Simulation summary

r2SCAN+D3(BJ) run on rhombohedral Bi2Se3 (R-3m), Ca substituting for Bi, 1 in 14 finished: lattice constant a = 4.134 Å, lattice constant c = 29.19 Å, mean distance from the doped site to its 6 nearest neighbours = 2.952 Å, change in volume per atom = -1.083 %
r2SCAN+rVV10 run on germanium telluride (R-3m, No. 166), two-dimensional crystal, 3L finished: ionization energy = 4.11 eV